{"formula": "alpha-PbO2-type GeO2", "sg": "Pbcn", "case": "(021) surface, ending in O over O and Ge, from the bulk band edges", "xc": "DFT-HSE06", "ionization potential [eV]": 9.6}